Simulation summary

| Crystal | Space group | Method | Result |
|---|---|---|---|
| Y₂Bi₂O₇ | P2₁ | r²SCAN | bandgap (r2SCAN, SOC not included) 1.63 eV |
| K₂Mg₂O₃ | P2₁/c | r²SCAN | effective hole mass along a direction tilted 9° from the normal to the b–c plane 3.5 m_e; m*_h,b 17 m_e; effective mass of holes at 9° to the c-axis 18 m_e |